Q: What does RPBE//rev-vdW-DF2 give for the CH<sub>3</sub>O adlayer on the Sc/Si-terminated ScSi(010) surface (c < a < b) (slab cell with a surface area of 1.16 nm²) (remark: not checked against measurements; the program warned about an electronic state)?
A: The mean formation energy per adsorbate at 4.3 per nm², referenced to CH<sub>4</sub>(g), H<sub>2</sub>O(g) and H<sub>2</sub>(g) is -0.10 eV, the mean formation energy per adsorbate at 6.0 per nm², referenced to CH<sub>4</sub>(g), H<sub>2</sub>O(g) and H<sub>2</sub>(g) is -0.04 eV and the mean formation energy per adsorbate at 6.9 per nm², referenced to CH<sub>4</sub>(g), H<sub>2</sub>O(g) and H<sub>2</sub>(g) is 0.06 eV.

Q: What does optB88-vdW//rev-vdW-DF2 give for Cp-covered Al/Ni-terminated NiAl(110) (slab cell with a surface area of 1.64 nm²) (remark: not checked against measurements; lies above a mixture of thinner and denser layers in rev-vdW-DF2)?
A: The ΔE<sub>f</sub> per adsorbate at 3.7 nm^-2 vs. CH<sub>4</sub>(g) and H<sub>2</sub>(g), mean is 5.71 eV.

Q: What does optB88-vdW//rev-vdW-DF2 give for Br adlayer on the Mo(110) surface (slab cell with a surface area of 1.12 nm²) (remark: at best metastable in rev-vdW-DF2; a forced packing, past saturation)?
A: The average formation energy per adsorbate at a coverage of 12.5 nm⁻², relative to gas-phase Br<sub>2</sub> is -1.48 eV.

Task: estimate the RPBE//rev-vdW-DF2 result for an adlayer of atomic Ti on Si/Ti-terminated C54-TiSi2(131) (axes a < b < c) (slab cell with a surface area of 1.11 nm²) (remark: not checked against measurements; lies above a mixture of thinner and denser layers in rev-vdW-DF2).
Answer: average formation energy per adsorbate at a coverage of 9.0 nm⁻², relative to bulk Ti 0.21 eV

Task: estimate the rev-vdW-DF2 result for an adlayer of EtCp on Ru(10-15) (1.35 nm² cell) (remark: not checked against measurements; a forced packing, past saturation).
Answer: ΔE<sub>f</sub> per adsorbate at 3.7 nm^-2 vs. CH<sub>4</sub>(g) and H<sub>2</sub>(g), mean 5.38 eV and ΔE<sub>f</sub> per adsorbate at 4.4 nm^-2 vs. CH<sub>4</sub>(g) and H<sub>2</sub>(g), mean 5.94 eV

Q: What does RPBE//rev-vdW-DF2 give for carbon adatom layer on the aluminum-terminated (001) surface of θ-CuAl<sub>2</sub> (slab cell with a surface area of 1.46 nm²) (remark: not checked against measurements)?
A: The ΔE<sub>f</sub> per adsorbate at 0.7 nm^-2 vs. CH<sub>4</sub>(g) and H<sub>2</sub>(g), mean is 2.09 eV.

Task: estimate the r2SCAN+rVV10//rev-vdW-DF2 result for an adlayer of OH on Rh(211) (1.07 nm² cell) (remark: at best metastable in rev-vdW-DF2; the slab's lower magnetic state isn't used).
Answer: ΔE<sub>f</sub> per adsorbate at 9.4 nm^-2 vs. H<sub>2</sub>O(g) and H<sub>2</sub>(g), mean -0.33 eV

Q: What does optB88-vdW//rev-vdW-DF2 give for adsorbed CHC on the (111) surface of iridium (slab cell with a surface area of 1.03 nm²) (remark: the surface itself rearranges; at best metastable in rev-vdW-DF2; lies above a mixture of thinner and denser layers in rev-vdW-DF2)?
A: The ΔE<sub>f</sub> per adsorbate at 7.8 nm^-2 vs. CH<sub>4</sub>(g) and H<sub>2</sub>(g), mean is 3.40 eV.

Q: What does RPBE//rev-vdW-DF2 give for an adlayer of CH3O on Si-terminated hexagonal MoSi2(10-11) (1.07 nm² cell) (remark: not checked against measurements; the surface itself rearranges; at best metastable in rev-vdW-DF2)?
A: The mean formation energy per adsorbate at 9.4 per nm², referenced to CH<sub>4</sub>(g), H<sub>2</sub>O(g) and H<sub>2</sub>(g) is 1.04 eV.

Q: What does rev-vdW-DF2 give for an adlayer of CH3CH(CH3)O on Si-terminated TiSi(210) (axes b < c < a) (0.97 nm² cell) (remark: not checked against measurements; the surface itself rearranges; at best metastable in rev-vdW-DF2; a forced packing, past saturation)?
A: The mean formation energy per adsorbate at 7.2 per nm², referenced to CH<sub>4</sub>(g), H<sub>2</sub>O(g) and H<sub>2</sub>(g) is 2.07 eV.

Q: What does optB88-vdW//rev-vdW-DF2 give for the CH<sub>3</sub>O adlayer on the Si-terminated RhSi(011) surface (MnP-type structure, axes b < a < c) (slab cell with a surface area of 1.58 nm²) (remark: not checked against measurements; the surface itself rearranges; may be far too high, as forms that rebuild the surface were set aside)?
A: The mean formation energy per adsorbate at 10.7 per nm², referenced to CH<sub>4</sub>(g), H<sub>2</sub>O(g) and H<sub>2</sub>(g) is 0.40 eV, the mean formation energy per adsorbate at 11.4 per nm², referenced to CH<sub>4</sub>(g), H<sub>2</sub>O(g) and H<sub>2</sub>(g) is 0.46 eV and the mean formation energy per adsorbate at 12.0 per nm², referenced to CH<sub>4</sub>(g), H<sub>2</sub>O(g) and H<sub>2</sub>(g) is 0.71 eV.

Q: What does r2SCAN+rVV10//rev-vdW-DF2 give for the SiH* adlayer on Si-terminated ZrSi<sub>2</sub>(021) (cell axes c < a < b) (slab cell with a surface area of 0.92 nm²) (remark: not checked against measurements)?
A: The ΔE<sub>f</sub> per adsorbate at 1.1 nm^-2 vs. SiH<sub>4</sub>(g) and H<sub>2</sub>(g), mean is -0.87 eV, the ΔE<sub>f</sub> per adsorbate at 6.6 nm^-2 vs. SiH<sub>4</sub>(g) and H<sub>2</sub>(g), mean is -0.59 eV, the ΔE<sub>f</sub> per adsorbate at 8.7 nm^-2 vs. SiH<sub>4</sub>(g) and H<sub>2</sub>(g), mean is -0.44 eV and the ΔE<sub>f</sub> per adsorbate at 10.9 nm^-2 vs. SiH<sub>4</sub>(g) and H<sub>2</sub>(g), mean is -0.30 eV.